Computed values

At the GGA-PBEsol level, a Hf_Ta center in hexagonal tantalum mononitride (space group P6̄m2) (12.5% Hf-doped, under -2.4% (0001) epitaxial strain) shows a lattice constant a of 2.854 Å, a unit-cell edge length c of 2.907 Å, an average nearest-neighbor distance at the 6-coordinate dopant site of 2.227 Å and a change in average atomic volume of 0.280 %.